Simulation summary

Calculations on a Fe atom occupying an Ir lattice site in TiIrCoAl (F-43m) (substitution level 1/8) with r2SCAN+rVV10 (remark: doubtful: the average over energy may be far from the value at the Fermi level itself, and can even change the other way) yield a spin polarisation near the Fermi level of 86.12 %.
Calculations on a neutral vanadium self-interstitial in VPd₃Au₁₂ (P4/mmm) (32-atom supercell) with PBEsol yield a spin polarisation near the Fermi level of 14.19 %, a net spin moment of the cell of 2.991 μB and a largest spin moment on one atom of 2.425 μB.